Computed values

With r2SCAN, we obtain for Al2AgNaS2Te2 in C2, No. 5 an electron band mass of 0.24 m0.
With LDA, we obtain for VTe2 in P-3m1, No. 164 (remark: doubtful) a formation energy from the elements of -0.33 eV per atom.